[HSE06] ZnO, vanadium-for-Zn substitution, charge +2, spin 1/2, about Cs symmetry, nucleus: V with 4 O at 1.80 to 1.82 Å, part of the defect and with the most spin (remark: not checked against measurements): ⁵¹V quadrupolar coupling constant = -8.79 MHz, asymmetry of the EFG tensor = 0.11